Calculated properties

triclinic Ag4S6SeTe [P1, #1]; HSE06; formation energy referenced to the Cc phases of Ag2TeS3 and Ag2SeS3: 2.066 meV atom⁻¹